ZrNF (zirconium nitride fluoride) (space group #216), uniaxial strain ε = -1% along [001]
functional: DFT-PBEsol
D_calc: 6.066 g/cc
mean nearest-neighbour distance: 2.227 Å
shortest center-to-vertex distance in the F coordination polyhedron: 2.227 Å
longest F bond length in the first coordination shell: 2.227 Å
mean transverse normal strain: 0.194 %

ZrWO5 (space group #107)
functional: DFT-r2SCAN
D_calc: 4.297 g/cc
mean nearest-neighbour distance: 1.873 Å
lattice constant a: 5.318 Å
lattice constant c: 9.704 Å
average nearest-neighbor distance at the 5-coordinate Zr site: 2.028 Å